(0001)-oriented beta1-Mg3In surface; r2SCAN+rVV10; WF 3.80 eV
MgBeSn2As4 (magnesium beryllium tin arsenide) [I-4], hydrogen interstitial defect (H_i); r2SCAN+rVV10, against HSE06's band edges; min(E_T − E_V, E_C − E_T) for the deepest defect level 0.35 eV; donor ionisation energy (E_C − E_D) 0.35 eV; acceptor transition level relative to the valence band maximum 0.91 eV; formation energy of H_i⁺ at the VBM 1.04 eV
AlHf4N3 (aluminum hafnium nitride) [P63/mmc], cadmium dissolved at low concentration; r²SCAN; ΔH_sol(Cd on Al site) 0.21 eV; ΔH_sol(Cd on Al site) at saturation 0.21 eV; Cd_Al defect relaxation volume ΔV_rel 3.7 Å^3
Ti8Sb (titanium antimonide) [I4/mmm], (110) face; r²SCAN; surface energy 1.59 J m-2